CdSb$_2$ (space group P-3m1, no. 164) by r2SCAN+rVV10 → shear elastic modulus 21.0 GPa, Young modulus 55.2 GPa, Poisson's ratio (μ) 0.31, mass per unit volume 7.13 g/cm3, bulk modulus (K) 49.0 GPa, A$_U$ 2.0